{"formula": "Bi2S3O12", "sg": "C2/c", "case": "Bi-site As (As(Bi)), site fraction 1/4", "xc": "DFT-r2SCAN", "remark": "doubtful: the result may have an error that comes from the set-up or the analysis", "average bond length at the dopant site (9 nearest neighbors) [Å]": 2.556}
{"formula": "Al2Ga3N3P2", "sg": "R3m", "case": "(11-20) slab, film thickness 5.1 Å", "xc": "DFT-HSE06", "remark": "doubtful: it includes the strain energy of another functional's geometry", "specific surface energy [J m-2]": 0.87}
{"formula": "Al5Ga2P4As3", "sg": "R3m", "case": "neutral Al-site vacancy (V(Al)) (site 1 of 5), 42-atom supercell, referenced to the pure elements", "xc": "DFT-HSE06", "remark": "doubtful: it includes the strain energy of another functional's geometry", "ΔE_f [eV]": 5.67}
{"formula": "ordered Al0.5Ga1.5Te5", "sg": "P1", "xc": "HSE06+D3", "theoretical band-gap energy [eV]": 0.97}
{"formula": "Ir3Y5", "sg": "Cc", "case": "Y-site Ca (Ca(Y)) (5-fold site), site fraction 1/20", "xc": "DFT-HSE06", "electronic DOS in a window of about ±0.4 eV centered on the Fermi energy [states/eV per atom]": 0.505}
{"formula": "Pb4SnSeTe4", "sg": "R-3m", "case": "(11-20) surface, 4.5 Å film", "xc": "optB88-vdW", "E_vac − E_VBM [eV]": 4.74}
{"formula": "Ge2Si", "sg": "P-3m1", "case": "(10-10) slab, H-capped slab of thickness 3.4 Å", "xc": "DFT-PBEsol", "E_vac − E_CBM [eV]": 2.87}
{"formula": "AgBi2Se3Cl", "sg": "P21/m", "xc": "PET-MAD-S 1.6 (machine-learned potential)", "ΔE_f [eV atom⁻¹]": -0.52}